{"formula": "bare Cu(111) substrate", "case": "ordered monolayer of the alcohol C10H5F17O (R-OH → RO* + ½ H2, R = 1H,1H,2H,2H-perfluorodecyl)", "xc": "BEEF-vdW on rev-vdW-DF2 geometries", "remark": "not checked against measurements; a small difference, which magnifies errors", "energy change per molecule added on taking the packing density from 2.60 to 3.04 per nm² (negative if energy is released) [eV]": -1.5, "energy change per molecule added on taking the packing density from 3.04 to 3.64 per nm² (negative if energy is released) [eV]": -0.7}
{"formula": "bare Ag(111) substrate", "case": "ordered monolayer of the phosphonic acid C4H11O3P (R-PO(OH)2 → RPO3* + H2, R = butyl)", "xc": "BEEF-vdW on rev-vdW-DF2 geometries", "remark": "not checked against measurements; a small difference, which magnifies errors", "energy change per molecule added on taking the packing density from 3.47 to 3.97 per nm² (negative if energy is released) [eV]": 3.5, "energy change per molecule added on taking the packing density from 3.97 to 4.63 per nm² (negative if energy is released) [eV]": 1.7}
{"formula": "bare monoclinic ZrO2(001)", "case": "ordered monolayer of the amine C10H6F17N (R-NH2 → RNH2*, R = 1H,1H,2H,2H-perfluorodecyl)", "xc": "rev-vdW-DF2", "remark": "not checked against measurements; the surface may rebuild to a lower form; a small difference, which magnifies errors; at one density or more, includes a rearrangement of the surface", "energy change per molecule added on taking the packing density from 1.86 to 2.48 per nm² (negative if energy is released) [eV]": -2.4, "energy change per molecule added on taking the packing density from 2.48 to 3.73 per nm² (negative if energy is released) [eV]": -1.9}
{"formula": "bare Au(111)", "case": "ordered monolayer of the thiol C11H22S (R-SH → RS* + ½ H2, R = undec-10-enyl)", "xc": "BEEF-vdW on rev-vdW-DF2 geometries", "remark": "not checked against measurements; without the metal adatoms that real thiolates bind; without the herringbone reconstruction; a small difference, which magnifies errors", "energy change per molecule added on taking the packing density from 3.92 to 4.58 per nm² (negative if energy is released) [eV]": -1.0, "energy change per molecule added on taking the packing density from 4.58 to 5.49 per nm² (negative if energy is released) [eV]": 1.4}
{"formula": "bare Pt(111) substrate", "case": "ordered monolayer of the alkyne C8H6 (R-C≡CH → RCC* + ½ H2, R = phenyl)", "xc": "BEEF-vdW on rev-vdW-DF2 geometries", "remark": "not checked against measurements; a small difference, which magnifies errors; at one density or more, includes a rearrangement of the surface", "energy change per molecule added on taking the packing density from 4.28 to 5.00 per nm² (negative if energy is released) [eV]": -1.4}
{"formula": "adsorbate-free NiAl(110)", "case": "ordered monolayer of the carboxylic acid C11H5F17O2 (R-COOH → RCOO* + ½ H2, R = 1H,1H,2H,2H-perfluorodecyl)", "xc": "rev-vdW-DF2", "remark": "not checked against measurements; a small difference, which magnifies errors", "energy change per molecule added on taking the packing density from 2.47 to 2.89 per nm² (negative if energy is released) [eV]": -2.4, "energy change per molecule added on taking the packing density from 2.89 to 3.46 per nm² (negative if energy is released) [eV]": -2.2}
{"formula": "bare TiN(100)", "case": "ordered monolayer of the sulfonic acid C4H10O3S (R-SO3H → RSO3* + ½ H2, R = butyl)", "xc": "rev-vdW-DF2", "remark": "not checked against measurements; a small difference, which magnifies errors", "energy change per molecule added on taking the packing density from 3.20 to 3.74 per nm² (negative if energy is released) [eV]": -2.1, "energy change per molecule added on taking the packing density from 3.74 to 4.48 per nm² (negative if energy is released) [eV]": -2.9}
{"formula": "bare α-Al2O3(1-102)", "case": "ordered monolayer of the alcohol C8H18O (R-OH → RO* + H*, R = octyl, H* on a surface anion)", "xc": "r2SCAN+rVV10 on rev-vdW-DF2 geometries", "remark": "not checked against measurements; a small difference, which magnifies errors", "energy change per molecule added on taking the packing density from 2.74 to 4.11 per nm² (negative if energy is released) [eV]": -2.8}
{"formula": "clean anatase TiO2(101) surface", "case": "ordered monolayer of the phosphonic acid C7H9O3P (R-PO(OH)2 → RPO3H* + H*, R = benzyl, H* on a surface anion)", "xc": "r2SCAN+rVV10 on rev-vdW-DF2 geometries", "remark": "not checked against measurements; a small difference, which magnifies errors; at one density or more, protons moved, so the layer isn't quite the equation's product", "energy change per molecule added on taking the packing density from 2.58 to 3.45 per nm² (negative if energy is released) [eV]": -2.2, "energy change per molecule added on taking the packing density from 3.45 to 5.17 per nm² (negative if energy is released) [eV]": -1.2}
{"formula": "adsorbate-free RuAl(110)", "case": "ordered monolayer of the phosphonic acid C11H26NO3P (R-PO(OH)2 → RPO3H* + ½ H2, R = 11-aminoundecyl)", "xc": "rev-vdW-DF2", "remark": "not checked against measurements; r2SCAN+rVV10's magnetism here may be an artefact; a small difference, which magnifies errors", "energy change per molecule added on taking the packing density from 3.19 to 3.99 per nm² (negative if energy is released) [eV]": -2.4}
{"formula": "bare Al(111) substrate", "case": "ordered monolayer of the sulfonic acid C12H26O3S (R-SO3H → RSO3* + ½ H2, R = dodecyl)", "xc": "optB88-vdW on rev-vdW-DF2 geometries", "remark": "not checked against measurements; a thicker slab binds a little more weakly; a small difference, which magnifies errors", "energy change per molecule added on taking the packing density from 3.63 to 4.15 per nm² (negative if energy is released) [eV]": -3.5, "energy change per molecule added on taking the packing density from 4.15 to 4.84 per nm² (negative if energy is released) [eV]": -2.9}
{"formula": "bare m-HfO2(-111) surface", "case": "ordered monolayer of the phosphonic acid C12H11O3P (R-PO(OH)2 → RPO3H* + H*, R = biphenyl-4-yl, H* on a surface anion)", "xc": "BEEF-vdW on rev-vdW-DF2 geometries", "remark": "not checked against measurements; a small difference, which magnifies errors", "energy change per molecule added on taking the packing density from 2.29 to 4.58 per nm² (negative if energy is released) [eV]": -1.2}
{"formula": "adsorbate-free TiC(100)", "case": "ordered monolayer of the carboxylic acid C13H26O2 (R-COOH → RCOO* + ½ H2, R = dodecyl)", "xc": "BEEF-vdW on rev-vdW-DF2 geometries", "remark": "not checked against measurements; a small difference, which magnifies errors", "energy change per molecule added on taking the packing density from 3.57 to 4.29 per nm² (negative if energy is released) [eV]": -1.7, "energy change per molecule added on taking the packing density from 4.29 to 5.36 per nm² (negative if energy is released) [eV]": 0.0}
{"formula": "bare tetragonal SrTiO3(001), SrO-ended", "case": "ordered monolayer of the carboxylic acid C13H26O2 (R-COOH → RCOO* + H*, R = dodecyl, H* on a surface anion)", "xc": "optB88-vdW on rev-vdW-DF2 geometries", "remark": "not checked against measurements; a small difference, which magnifies errors; at one density or more, includes a rearrangement of the surface", "energy change per molecule added on taking the packing density from 3.30 to 4.95 per nm² (negative if energy is released) [eV]": -3.0}
{"formula": "bare CoSi2(111), ending in a Si-Co-Si trilayer", "case": "ordered monolayer of the carboxylic acid C13H26O2 (R-COOH → RCOO* + ½ H2, R = dodecyl)", "xc": "r2SCAN+rVV10 on rev-vdW-DF2 geometries", "remark": "not checked against measurements; a small difference, which magnifies errors", "energy change per molecule added on taking the packing density from 3.28 to 4.10 per nm² (negative if energy is released) [eV]": -3.4}